Calculations on the (001) surface plane of monoclinic SbAs3Te6 (space group P2_1/m) (Te-terminated, with As beneath, from the bulk band edges) with r²SCAN+rVV10 yield an ionization potential (IP) of 4.83 eV.
Calculations on the (01-12) surface of MgRhF6 (space group R-3) (ending in half a plane of F over 2 F and MgRh, from the bulk band edges) with DFT-r2SCAN yield an ionization potential (IP) of 8.25 eV.
With r²SCAN+rVV10, we obtain for the (100) surface plane of monoclinic ZnC4N2S4O8F12 (space group P2_1/c) (F-terminated, with F beneath, from the bulk band edges) an ionization potential (IP) of 8.50 eV.
Calculations on the (103) surface plane of tetragonal Cu2MgSiS4 (space group I-42m) (S-terminated, with Si beneath, from the bulk band edges) with DFT-HSE06 yield an ionization potential (IP) of 6.14 eV.
With DFT-r2SCAN, we obtain for the (100) surface plane of monoclinic Ba3In2(PO4)4 (space group P2_1/c) (terminated by O (out of PO), with O, P (out of PO) and O beneath, from the bulk band edges) an ionization potential (IP) of 8.97 eV.
With r²SCAN+rVV10, we obtain for the (0001) surface plane of trigonal Ca2SnSe3 (space group P-3m1) (terminated by half a plane of Sn, with Se beneath, from the bulk band edges) an ionization potential (IP) of 4.37 eV.
Calculations on the (100) surface plane of monoclinic TeO2 (space group C2) (O-terminated, with Te beneath, from the bulk band edges) with DFT-HSE06 yield an ionization potential (IP) of 7.06 eV.
With DFT-HSE06, we obtain for the (102) surface plane of β-Ag2HgI4 (I-terminated, with Ag2HgI2 beneath, from the bulk band edges) an ionization potential (IP) of 6.58 eV.